Computed values

α-cristobalite SiO2(101) with 4.9 single silanols per nm², band of the rock of CH3 bonded to Si (the highest in wavenumber of 3 such; 3 modes per cell) at the reacting site before the step O-SiMe3* + ZrCp(NMe2)3 → O-Zr(C5H5)(NMe2)2* + SiMe3(NMe2) (earlier: SiMe3(NMe2) binds at O-H and loses NMe2 as HNMe2), 1.6 nm² cell | r2SCAN+rVV10 (remark: such values missed their lab check in r2SCAN+rVV10) | lowest harmonic frequency in the band 852 cm^-1 | max. harmonic freq. in the band 875 cm^-1 | harmonic vibrational wavenumber for light polarised along the surface normal 873 cm^-1 | band position (harmonic, electric vector parallel to the surface) 857 cm^-1
otherwise H-passivated (110) surface of Si, band of the bend of SiH bonded to Ge and two Si (2 modes per cell) at the reacting site after the step SiH3CH3(g) → SiH2CH3* + H* (at two bonded surface atoms (bare Ge and bare Ge)), cell area 1.3 nm² | r2SCAN+rVV10 (remark: the product may have lower forms) | lowest harmonic frequency in the band 627 cm^-1 | max. harmonic freq. in the band 639 cm^-1